Simulation summary

## GaAgP2Se5S in P1, No. 1
HSE06+D3 results
median optical excitation energy: 5.929 eV
mixing energy relative to AgGaP2S6 and AgGaP2Se6 in the C2 structure: 2.153 meV atom⁻¹

## dilead molybdate (Pb2MoO5) in I4mm, No. 107
r2SCAN meta-GGA results
median optical excitation energy: 6.271 eV

## Ga2SeSTe in Cc
r2SCAN meta-GGA results
median optical excitation energy: 5.384 eV

## CaH4O2BrCl in Cm
DFT (PBEsol) results
median optical excitation energy: 9.255 eV
mixing energy relative to CaH4O2Br2 and CaH4O2Cl2 in the C2/m structure: 1.847 meV atom⁻¹
directional harmonic mean hole mass ⟨1/mh*⟩⁻¹: 1.768 m_e

## delafossite LaCuO2 in R-3m
r2SCAN meta-GGA results
median optical excitation energy: 6.770 eV

## AgCuN2C2O2 in P-1, No. 2
HSE06+D3(BJ) results
median optical excitation energy: 6.347 eV

## AlScGa4Y2N8 in Amm2, No. 38
r2SCAN meta-GGA results
median optical excitation energy: 6.450 eV
mixing energy relative to YGa2AlN4 and YGa2ScN4 in the Pmm2 structure: 5.797 meV atom⁻¹

## SOD-zinc oxide
r2SCAN meta-GGA results
median optical excitation energy: 8.267 eV

## Rh2P2SeS in P21
HSE03 results
median optical excitation energy: 3.938 eV

## Cd3ZnSe4 in Amm2, No. 38
r2SCAN meta-GGA results
median optical excitation energy: 5.304 eV
mixing energy relative to ZnSe and CdSe in the P42/mnm structure: 13.95 meV atom⁻¹

## GaAlCu2Br8 in C2, No. 5
revM06 results
median optical excitation energy: 11.41 eV

## ZrCu3LiTe4 in P-43m, No. 215
DFT (PBEsol) results
median optical excitation energy: 3.695 eV